First-principles data

monoclinic VNbO₅ (space group Cm)
functional: r²SCAN
hole effective mass (harmonic mean over directions): 2.061 m₀

trigonal AlAuBi₂Se₅ (space group P3m1)
functional: GGA-PBEsol
remark: doubtful: it includes the strain energy of another functional's geometry
formation energy per atom: -0.33 eV per atom

hexagonal HfN (space group P6₃/mmc)
functional: vdW-DF-cx
calculated electronic band gap: 0.00 eV
expt.: HfN (Fm-3m): band gap = 0 eV (a metal, no gap)

rhombohedral NbTaAg₂O₆ (space group R3), +3.6% biaxial strain in the (0001) plane
functional: HSE06@PBE
calculated electronic band gap: 3.62 eV

TiO₂, two-dimensional structure
functional: GGA-PBE
calculated electronic band gap: 2.70 eV

cubic NiLi (space group Pm-3m)
functional: WC
remark: doubtful
average electron speed at the Fermi level: 3.424 10⁵ m/s

monoclinic LaKSiS₄ (space group P2₁/m), +1.2% biaxial strain in the (001) plane
functional: r²SCAN
cell volume per atom: 26.5 Å^3/atom

Sn₂GeSe₆, two-dimensional structure, +6% biaxial strain in its plane
functional: GGA-PBEsol
lowest q = 0 optical phonon frequency ν_opt (minus sign if imaginary): 57.95 1/cm

Gd3Co3Ga (space group Cmcm)
functional: PBE+U
largest atomic spin magnetic moment: 7.010 Bohr magnetons

orthorhombic CoB (space group Pnma), -2.25% biaxial strain in the (001) plane, other dimensions held
functional: GGA-PBEsol
remark: doubtful
N(E) within ~0.2 eV of EF: 0.136 states/eV per atom

KYPt2P2 (space group Pmm2)
functional: GGA-PBE
crystallographic density Dx: 7.691 g/cm3
mean NN distance: 2.611 angstrom
a-axis lattice constant: 4.084 angstrom
lattice parameter b: 4.305 angstrom
c-axis length: 7.125 angstrom
mean first-shell distance at the P site: 2.338 angstrom

monoclinic Ti₃HfSi₃Ge (space group Pm)
functional: PET-OMAD-S (machine-learned potential)
remark: without LO-TO splitting
maximum zone-center phonon frequency (no LO-TO splitting): 439 1/cm

trigonal SnSeTe (space group P-3m1)
functional: PBE+D3(BJ)
cell volume per atom: 28.1 Å^3/atom

monoclinic Fe₄SrCsAs₄ (space group C2/m)
functional: rSCAN
net magnetization: 0.80 μB per atom

rhombohedral GaP (space group R-3m), +3.6% biaxial strain in the (0001) plane, other dimensions held
functional: GGA-PBE
strain energy: 27.21 meV per atom
mean in-plane stress (negative in compression): 5.242 GPa

Hf2Nb3N5 (space group P-6m2)
functional: LDA
cell volume per atom: 10.8 Å^3/atom